Compound; Space group; Case; Theory; Remark; Result
AlGaInN2P; #5; -; DFT (PBEsol); doubtful: it relaxed to a cell whose proportions differ from the given one's by over 8%; "N(E) within ~0.4 eV of EF 0.072 states/eV per atom; energy relative to the composition-weighted average of Ga2AlN2P and In2AlN2P in their Imm2 forms 3.087 meV/atom"
HfFe2Al; P4/mmm; -; SevenNet-0 (machine-learned potential); -; "c44 62.94 GPa; Poisson's ratio νH in the Hill approximation 0.341"
SrB2C2; #127; (1 0 0)-oriented surface, 5.4-Å-thick slab; HSEsol+SOC; -; computed lowest direct bandgap 2.327 eV
Sc6YN7; #71; point defect S_N (site 4 of 4), 1/14 substitution; r2SCAN meta-GGA; -; "lattice parameter a 3.254 Å; unit-cell parameter b 4.620 Å; lattice constant c 22.87 Å; average distance from the dopant site to its 6 nearest neighbors 2.459 Å; atomic volume change ΔΩ/Ω0 3.483 %"
Zn3Pt4Mn; #47; -; PET-OMat-S (machine-learned potential); -; formation energy per atom -0.53 eV/atom
AgYS2; #19; point defect Zr_Y, 25% Zr-doped; r2SCAN+D3(BJ)-ATM; doubtful: the moment doesn't fit the electron count, so bands are partly filled on this k-mesh; "net spin magnetisation per cell 0.714 Bohr magnetons; largest local spin magnetic moment μ_spin 0.343 Bohr magnetons"
InAu2Er; #225; -; vdW-DF-cx+U; -; "N(E) within ~0.2 eV of EF 1.048 states/eV per atom; Fermi-surface average of vF 3.812 10⁵ m/s; spin polarization P close to the Fermi level -58.57 %; largest local spin magnetic moment μ_spin 2.940 Bohr magnetons"
ZrS2 (zirconium disulfide); #166; freestanding sheet, 2L; HSE06+D3; -; cleavage energy Ecl 0.23 J m-2
TaMg2N3; #36; (1 0 0)-oriented surface, 5.1-Å-thick slab; HSE06 hybrid DFT; -; ionisation energy 5.22 eV
Y2OS2; #14; point defect As_S (5-fold site), 1/16 substitution; vdW-DF2; -; "net spin magnetisation per cell 0.998 Bohr magnetons; largest local spin magnetic moment μ_spin 0.280 Bohr magnetons"
Sc2PtSn; P4/mmm; (110) surface, 6.9 Å film; vdW-DF; doubtful: it includes the strain energy of another functional's geometry; surface energy 0.88 J m-2
MgIr2Sn2; Pmmn; neutral Mg vacancy, 30-atom cell, from the pure elements; HSE06 hybrid DFT; doubtful: it includes the strain energy of another functional's geometry; defect formation energy 2.63 eV
Al2GaIn3P6; #8; point defect V_Al⁰ (site 1 of 2), 36-atom host supercell; DFT-LDA; doubtful; "net spin magnetisation per cell 0.079 Bohr magnetons; largest local spin magnetic moment μ_spin 0.021 Bohr magnetons"
In9RbCs2; #119; -; DFT-LDA; doubtful: it includes the strain energy of another functional's geometry; energy relative to the composition-weighted average of CsIn3 and RbIn3 in their I-4m2 forms -2.285 meV/atom
W8PbTa7; #38; middle pair; r2SCAN meta-GGA; -; N(E) within ~0.4 eV of EF 0.668 states/eV per atom
InZn2La; #51; -; r2SCAN meta-GGA; -; N(E) within ~0.4 eV of EF 0.413 states/eV per atom
Co2Fe2Ge; #166; (0001)-oriented surface, 8.2-Å-thick slab; DFT-LDA; -; WF 4.40 eV
Al5As3Sb2; R3m; neutral As-on-Al antisite (site 5 of 5), 40-atom cell, from the pure elements; optB88-vdW; doubtful: it includes the strain energy of another functional's geometry; defect formation energy 2.21 eV
Pt8W; #139; point defect Ag_Pt (next to 10 Pt and 2 W), 1/24 substitution; HSE06 hybrid DFT; -; N(E) within ~0.4 eV of EF 0.565 states/eV per atom
MnRaSbF; #129; (1 0 0)-oriented surface, 9.0-Å-thick slab; HSE03; not the ground state; computed E_gap 0.00 eV
TiZrTaSe6; -; Cd substituting for Ti in a sheet, 1 in 4; DFT (PBEsol); -; WF 5.11 eV
Ru5Sc6Ge; #71; (0 0 1)-oriented surface, 6.7-Å-thick slab; r2SCAN meta-GGA; -; surface energy 2.26 J m-2
rock-salt TiN; Fm-3m; Lu substituting for Ti, 1 in 16; DFT (PBEsol); -; "lattice parameter a 4.236 Å; average distance from the dopant site to its 6 nearest neighbors 2.192 Å; atomic volume change ΔΩ/Ω0 2.283 %"
Ga2Se2Te; #9; -; HSE06 hybrid DFT; -; "computed largest gap near EF 2.063 eV; computed occupied-unoccupied gap 2.063 eV"